Calculated properties

When SrMg₃S₄ (Cmmm) is calculated with MACE-MPA-0 (machine-learned potential), the minimum optical phonon frequency ω_min at the Γ point (imaginary modes negative) is 65.76 cm⁻¹.

When Rb₃RhH₆ (Fm-3m) (under uniaxial strain of -0.8% in the [110] direction) is calculated with DFT-r2SCAN, the volume is 16.4 Å3/atom.

When Ti₃Mo (Cmcm) is calculated with DFT-HSE06, the volume is 16.5 Å3/atom.

We ran DFT-PBEsol on cinnabar-type HgTe ([11-20], [0001] shear strain component = +1.2%) and found that its E_strain is 0.247 meV atom⁻¹ and its shearing stress is 0.221 GPa.

When ZnCrF₆ (R-3) is calculated with DFT-r2SCAN, the volume is 11.9 Å3/atom.

We ran DFT-PBEsol on Cu4Hg2SiGeS8 (Pm) and found that its hole conductivity effective mass (directional harmonic mean) is 0.282 m₀, its GH is 29.86 GPa, its VRH Young's modulus is 79.81 GPa, its highest Gamma-point phonon wavenumber of the calculated cell is 493.5 cm⁻¹, its mixing enthalpy with respect to Pmn21 Cu₂HgSiS₄ and Pmn21 Cu₂HgGeS₄ is 0.812 meV atom⁻¹ and its Poisson's ratio (Voigt–Reuss–Hill average) is 0.336.

We ran DFT-PBEsol on NaSr2CsCl6 (R3) (remark: doubtful) and found that its hole conductivity effective mass (directional harmonic mean) is 2.639 m₀.

We ran DFT-PBEsol on HfZrCoNi (Amm2) (biaxial ε∥ = -2%, (001) plane) and found that its volume is 15.5 Å3/atom.

We ran DFT-r2SCAN on Si3CSn2 (Imm2) (-0.75% biaxial strain in the (100) plane) and found that its DOS within ~0.2 eV of EF is 0.104 states/eV per atom, its E_strain is 1.250 meV atom⁻¹ and its avg. in-plane stress (+ = tension) is -1.421 GPa.

We ran DFT (LDA) on Y3TeS2 (P-3m1) and found that its DOS within ~0.2 eV of EF is 0.542 states/eV per atom.

When Sb₄Al₄NAs₇ (R3m) is calculated with DFT-r2SCAN, the DOS within ~0.4 eV of EF is 0.327 states/eV per atom.

When In₂Ga₅Sb₄As₃ (Cm) is calculated with DFT-PBEsol (remark: without LO-TO splitting), the ω_max(Γ) is 243 cm⁻¹.

We ran DFT-HSE06 on Sc₂Pb (P6₃/mmc) and found that its DOS within ~0.4 eV of EF is 1.051 states/eV per atom.

When Hf2CoPtGe2 (P3m1) is calculated with r2SCAN+rVV10, the volume is 16.4 Å3/atom.

When Al₂B₄N₃P₃ (C222) is calculated with DFT (LDA) (remark: doubtful: the gap is so narrow that the bands may be inverted), the me* is 0.21 m₀.

When Ti4Ru3Al (P4/mmm) is calculated with AM05, the DOS within ~0.2 eV of EF is 0.636 states/eV per atom.